FePtCuNi2 (Pm), Pm order with 43% unlike pairs | EAM (force field) | total energy minus that of the Pm configuration in which 47% of pairs are unlike: 2.338 meV/atom